BiCd2O2(PO4) (Pnma, orthorhombic) was studied in DFT (r2SCAN), where its density equals 6.67 g/cm³, its energy above competing phases equals 15 meV/atom and its cohesive energy equals 4.27 eV/atom.
Within DFT (r2SCAN), Ho2RuPt (Fm-3m, cubic) is found to have a volume of 19.7 Å³/atom.
a vacancy on a four-coordinated site in ZrO2 for Δμ(O) = −2 eV was studied in VASP (PBEsol, Makov-Payne), where its relaxation energy of the first electron equals 0.976 eV, its optical depth of the first electron equals 2.40 eV, its correlation energy U equals 0.334 eV and its binding energy equals 0.000 eV.
oxygen (coordination number 3) next to Nb and Si in the HfO2 host with μ(O) at −3 eV relative to its reference was studied in VASP (PBEsol, Makov-Payne), where its depth of the first electron equals 1.20 eV, its optical depth of the first electron equals 1.90 eV, its correlation energy U equals 0.632 eV and its binding energy equals -0.136 eV.